At the HSE06 level, the orthorhombic NbNiAs (001) surface [Pnma, no. 62] (3.6 Å film) shows a calculated bandgap energy of 0.0 eV.

At the HSE06 level, monoclinic SnZnGe2O6 [C2/c, no. 15] shows a calculated bandgap energy of 3.3 eV.

According to HSE06+D3(BJ), rhombohedral AcFBrI [R3m, no. 160] has a calculated bandgap energy of 4.6 eV.

At the HSE06 level, the monoclinic Ca2RuSi2 (010) surface [C2/m, no. 12] (8.5 Å film) shows a calculated bandgap energy of 0.0 eV.

At the r2SCAN level, the (10-10) facet of rhombohedral aluminum (Al) [R-3m, no. 166] (10.7 Å film) shows a calculated bandgap energy of 0.0 eV. In the lab, bulk Al (phase not stated) shows a band gap of 0 eV (a metal, no gap).

At the BEEF-vdW level, trigonal Ga5AlN3As3 [P31m, no. 157] shows a calculated bandgap energy of 0.0 eV.

At the PBEsol level, Zr4Fe2As3 [Amm2] shows a calculated bandgap energy of 0.0 eV.

According to HSE06, the tetragonal NiAu2Zn (110) surface [P4mm, no. 99] (4.0 Å film) has a calculated bandgap energy of 0.0 eV.

At the HSE12 level, the tetragonal Ti2Ni2CuAl5 (100) surface [P4/mbm, no. 127] (4.3 Å film) shows a calculated bandgap energy of 0.0 eV.

According to HSE06, tetragonal Ti2ZrCo3 [P4/mmm, no. 123] has a calculated bandgap energy of 0.0 eV.

According to HSE06+D3(BJ), monoclinic USb2O6 [C2/m, no. 12] has a calculated bandgap energy of 2.6 eV.

At the rev-vdW-DF2 level, the orthorhombic HfZr2N (100) surface [Cmc21, no. 36] (6.4 Å film) shows a calculated bandgap energy of 0.0 eV.

According to r2SCAN, the hexagonal Ti6SnSb2 (10-10) surface [P-62m, no. 189] (18.6 Å film) has a calculated bandgap energy of 0.0 eV.

According to DD-RSH-CAM, orthorhombic CsRbLi2Cd2Te4 [C222, no. 21] has a calculated bandgap energy of 2.8 eV.

According to HISS, Na2SrCoO4 [I-4] has a calculated bandgap energy of 3.0 eV.

According to HSE06, Sn4GeSiC2 [Pm] has a calculated bandgap energy of 0.0 eV.